DFT results

When an O atom (of a hydroxyl; neighbours Ga at 1.88 Å (which has 4 O), In at 2.18 Å (5 O); H at 0.988 Å; 0.99 Å from the defect) at interstitial H (charge +1; as a hydroxyl; nearest metals Ga at 2.3 Å, In at 2.8 Å, In at 2.9 Å, In at 3.2 Å and In at 3.3 Å) in low-density a-InGaZnO4 (ρ = 5.53 g/cm³) is calculated with r²SCAN (remark: such values missed their lab check; a learned potential made the glass), the ¹⁷O C_Q is 7.29 MHz and the quadrupolar asymmetry is 0.45.